Simulation summary

Y3Sc2InN6 [Cm], Pb incorporated on the Y sublattice (Pb_Y) (site 2 of 3), site fraction 1/6 by r²SCAN+SOC => substitution energy 6.48 eV
MgZnSn2As4 [I-4], In substituting for Sn (site 1 of 2), 1 in 10 by DFT-PBEsol => substitution energy 0.39 eV
AcCd2BiO6 [R3], Au incorporated on the Cd sublattice (Au_Cd) (site 2 of 2), site fraction 1/6 by r²SCAN+D3(BJ) => substitution energy 3.44 eV
wurtz-stannite Cu2HgSiS4, Mn incorporated on the Si sublattice (Mn_Si), site fraction 1/4 by MACE-MPA-0 (machine-learned potential) => substitution energy 0.71 eV
WAlO4 [Cmmm], Au substituting for W, 1 in 4 by DFT (LDA) => substitution energy 7.28 eV
Ti2Ni [Fd-3m], Mg substituting for Ti (14-fold site), 1 in 16 by PET-OMat-S (machine-learned potential) => substitution energy 0.25 eV
Hf3TiS5Se3 [Cm], Br substituting for Se (next to 2 Hf and 1 Ti), 1 in 9 by PET-OMAD-S+D3(BJ) (machine-learned potential) => substitution energy -0.86 eV
Na2InRhO4 [P2/m], Ca incorporated on the Na sublattice (Ca_Na) (site 1 of 2), site fraction 1/8 by r²SCAN+rVV10 => substitution energy -1.31 eV
CdZn4S2Se3 [Imm2], I incorporated on the S sublattice (I_S) (next to 4 Zn), site fraction 1/6 by r²SCAN+D4 (remark: doubtful: it includes the strain energy of another functional's geometry) => substitution energy 2.50 eV
Ti2TaSi6 [C222], Hf incorporated on the Ta sublattice (Hf_Ta), site fraction 1/4 by rev-vdW-DF2 (remark: doubtful: it includes the strain energy of another functional's geometry) => substitution energy 0.03 eV
NiCuZnAl [P4mm], Sn incorporated on the Al sublattice (Sn_Al), site fraction 1/8 by DFT (LDA) (remark: doubtful: it includes the strain energy of another functional's geometry) => substitution energy 1.41 eV
In6Al7 [R-3m], Hg incorporated on the In sublattice (Hg_In) (16-fold site), site fraction 1/24 by SG4 (remark: doubtful) => substitution energy 0.17 eV
BiO2 [Pnna], As incorporated on the Bi sublattice (As_Bi) (site 1 of 2), site fraction 1/16 by r²SCAN+D3(BJ)-ATM => substitution energy 0.73 eV
Na2Ge3P3 [P-1], Mg incorporated on the Na sublattice (Mg_Na) (12-fold site), site fraction 1/8 by SCAN (remark: doubtful: it includes the strain energy of another functional's geometry) => substitution energy 1.41 eV
orthorhombic SiSe2 [Ibam], V substituting for Si, 1 in 12 by vdW-DF2 (remark: doubtful: it includes the strain energy of another functional's geometry) => substitution energy -0.93 eV
Y2ScAlN4 [C2/m], Zr substituting for Y, 1 in 8 by DFT-HSE06 => substitution energy -0.46 eV